Computed values

When a surface Ni atom (bonded to 4 Si, and to Zr of the adsorbate; level with the adsorbate-free surface's top heavy atom) beside intact adsorbed ZrCp(NMe2)3 on clean NiSi(010) surface (indexed in Pnma with b as the shortest axis) (adsorbate coverage of 0.44 per nm²) is calculated with r2SCAN ΔSCF on r2SCAN+rVV10 geometries (remark: its lab check passed, but had no case like this; the thin slab distorts; the surface is metastable, as it has a lower form; partly dissociated, with a bond stretched by over 18%; its calibration, in a metal, may not carry over), the Ni 2p3/2 binding energy (referenced to the Fermi level, calibrated to one measured line) is 852.98 eV.